Within r²SCAN, BIr₄ in No. 11 is found to have a formation enthalpy of -0.1 eV per atom.
Within r²SCAN, the (10-11) surface plane of BeGaLa in No. 187 is found to have a surface energy γ of 1.0 J/m^2.
CoMnO₄ in No. 109 was studied in a test of r2SCAN's magnetic order (no splitting calculated), where its mean AM spin splitting at the HSE06 level equals 0.000 eV.
Within r²SCAN, CrGdNiSi₄Sm in No. 59 (remark: 4f levels left out) is found to have a calculated energy band gap of 0.0 eV.
Within HSE, Ca7Ru2O12 in R32 is found to have a calculated lowest direct bandgap of 2.88 eV.
Ir₃Mn in No. 221 was studied in r²SCAN, where its highest magnetic moment on any atom equals 3.41 Bohr magnetons, its μ0M equals 0.00 T, its absolute spin polarisation at the Fermi level equals 0.00 % and its energy change from FM to the most stable non-FM ordering equals -40 meV per magnetic atom.
Fe₈PdRh₃ in No. 71 was studied in r²SCAN, where its rigidity modulus equals 86 GPa and its Young's modulus equals 226 GPa.
In₃N₂Sr₂ in No. 71 was studied in r²SCAN, where its average volume per atom equals 21 A^3/atom.